Simulation summary

Within HSE06, a Ga vacancy near the Al$_{2}$O$_{3}$/In$_{0.5}$Ga$_{0.5}$As(110) interface (IF 1, upper (110) In$_{0.5}$Ga$_{0.5}$As face against Al$_{2}$O$_{3}$, depth 1.0 Å in In$_{0.5}$Ga$_{0.5}$As, NN: 3 As, 1 O) (remark: one site in one model; one charge is only metastable; includes a wider rearrangement of the stack; the carrier is trapped on other atoms nearby; not converged with the cell's size; this method missed its lab check) is found to have a defect transition level (-1/-2) above E$_{V}$ of In$_{0.5}$Ga$_{0.5}$As of 1.13 eV, a (-1/-2) charge transition level below the CBM of In$_{0.5}$Ga$_{0.5}$As of -0.62 eV, a Fermi level above the amorphous Al$_{2}$O$_{3}$ VBM at which charge states -1 and -2 have equal formation energy of 5.23 eV and an E$_{c}$ − E(-1/-2), amorphous Al$_{2}$O$_{3}$ of 0.20 eV.